AlAs (F-43m), in tension along [221], other stresses relaxed by r²SCAN → lowest phonon frequency at 17.5% tensile strain (small-supercell wavevectors, translational modes excluded, negative if imaginary) 2.49 THz
Al3 Ti1 (I4/mmm), D022 structure, in shear on (001) along [010], other stresses relaxed by r²SCAN → frequency of the softest non-translational phonon mode in a small supercell under 21% shear strain (negative values denote imaginary modes) 1.30 THz